Calculated properties

According to GGA-PBE, the (010) surface of CoWP [Pnma] (7.5 Å film) has a surface energy of 2.49 J/m2.
At the revPBE level, bcc wolfram(1 1 0) (4.5 Å thick film) (remark: doubtful: it includes the strain energy of another functional's geometry) shows a surface energy of 2.97 J/m2. In experiments on W (Im-3m), the mean surface energy is 2.8 J/m² (crystal-vapor).
At the GGA-PBE level, As2Ga3Sb(11-20) [P3m1, trigonal] (6.3 Å thick film) shows a surface energy of 0.51 J/m2.
At the r²SCAN level, MoN2V(11-20) [P-6m2, hexagonal] (4.2 Å thick film) (remark: doubtful: it includes the strain energy of another functional's geometry) shows a surface energy of 2.69 J/m2.
According to AM05, Au2Ti(0 0 1) [I4/mmm, tetragonal] (8.5 Å thick film) (remark: doubtful: it includes the strain energy of another functional's geometry) has a surface energy of 2.07 J/m2.
According to SevenNet-l3i5 (machine-learned potential), hexagonal lanthanum oxysulphide(11-20) (8.0 Å thick film) has a surface energy of 0.82 J/m2.
At the rSCAN level, BaPbSSe(11-20) [R3m, rhombohedral] (9.0 Å thick film) (remark: doubtful: it includes the strain energy of another functional's geometry) shows a surface energy of 0.43 J/m2.
At the GGA-PBEsol level, BrI2Na3(11-20) [P-6m2, hexagonal] (8.6 Å thick film) shows a surface energy of 0.19 J/m2.
According to r²SCAN, Mo2TaW2(1 0 0) [C2/m, monoclinic] (19.4 Å thick film) has a surface energy of 3.66 J/m2.
According to rev-vdW-DF2, C3Ge5(0 1 0) [Cm, monoclinic] (6.7 Å thick film) (remark: doubtful: it includes the strain energy of another functional's geometry) has a surface energy of 0.39 J/m2.
At the SevenNet-0 (machine-learned potential) level, ordered In0.5Ga0.5N(10-10) [R-3m, rhombohedral] (3.7 Å thick film) shows a surface energy of 1.28 J/m2.
According to PBEsol+D3, the (010) surface of La2S3 [Pnma] (6.1 Å film) (remark: doubtful: it includes the strain energy of another functional's geometry) has a surface energy of 1.17 J/m2.
At the DFT-LDA level, cobalt metal(1 1 0) [Fm-3m, cubic] (6.1 Å thick film) (remark: doubtful: it includes the strain energy of another functional's geometry) shows a surface energy of 3.92 J/m2. When Co (Fm-3m) is measured, the mean surface energy is 1.95 J/m² (solid-vapour, near melting point).
According to PET-MAD-S 1.6 (machine-learned potential), CHf3N2(0 1 0) [Immm, orthorhombic] (4.6 Å thick film) has a surface energy of 1.79 J/m2.
At the PET-OMat-S (machine-learned potential) level, LaSi2Ti(1 0 0) [Pmn21, orthorhombic] (9.3 Å thick film) shows a surface energy of 1.00 J/m2.
According to revTPSS, As2B3Sb(11-20) [P3m1, trigonal] (3.5 Å thick film) (remark: doubtful: it includes the strain energy of another functional's geometry) has a surface energy of 0.94 J/m2.
According to GGA-PBEsol, MoSi2Ti(0 1 0) [P21/m, monoclinic] (8.0 Å thick film) has a surface energy of 2.34 J/m2.
At the DFT-LDA level, the (111) surface of Pd [Fm-3m] (8.9 Å film) (remark: doubtful: it includes the strain energy of another functional's geometry) shows a surface energy of 1.94 J/m2. Measurements on Pd (fcc, Fm-3m) find a mean surface energy of 2.1 J/m².
At the GGA-PBE level, the (100) surface of Ir2Pd [I4/mmm] (4.1 Å film) shows a surface energy of 2.43 J/m2.
At the GGA-PBEsol level, CGe3(11-20) [R3m, rhombohedral] (7.3 Å thick film) (remark: doubtful: it includes the strain energy of another functional's geometry) shows a surface energy of 0.74 J/m2.
According to GGA-PBE, fergusonite lanthanum orthoniobate(0 1 0) (5.7 Å thick film) (remark: doubtful: it includes the strain energy of another functional's geometry) has a surface energy of 0.86 J/m2.
At the GGA-PBEsol level, a (0 0 1)-oriented surface of lithium hexafluoroplatinate(IV) [P42/mnm, tetragonal] (4.6 Å thick film) shows a surface energy of 0.33 J/m2.
At the PET-OMat-S (machine-learned potential) level, the (11-20) surface of MoSi3C4 [P3m1] (7.7 Å film) shows a surface energy of 2.18 J/m2.
According to r²SCAN, the (010) surface of W5Mo [Cmmm] (8.9 Å film) has a surface energy of 3.43 J/m2.
At the GGA-PBEsol level, the (100) surface of OsRuAl4 [C2/m] (8.4 Å film) shows a surface energy of 2.00 J/m2.
At the r²SCAN level, the (110) surface of L10 NiCu [P4/mmm] (7.0 Å film) (remark: doubtful: it includes the strain energy of another functional's geometry) shows a surface energy of 2.14 J/m2.
At the GGA-PBE level, cubic zirconium oxide sulfide(0 0 1) (5.7 Å thick film) shows a surface energy of 1.08 J/m2.
At the GGA-PBEsol level, the (001) surface of rock-salt HfN [Fm-3m] (6.8 Å film) shows a surface energy of 1.66 J/m2.
At the PET-OMat-S (machine-learned potential) level, CoTi(1 1 0) [Pm-3m, cubic] (10.4 Å thick film) shows a surface energy of 1.71 J/m2.
According to DFT-LDA, the (010) surface of Ti2SnGeO8 [Immm] (9.8 Å film) (remark: doubtful: it includes the strain energy of another functional's geometry) has a surface energy of 1.35 J/m2.
According to PET-OMat-S (machine-learned potential), hexagonal GaInO3(10-10) [P63/mmc, hexagonal] (5.8 Å thick film) has a surface energy of 0.76 J/m2.
At the MACE-MPA-0 (machine-learned potential) level, In3P2Sb(1 0 0) [I-4m2, tetragonal] (8.6 Å thick film) shows a surface energy of 0.45 J/m2.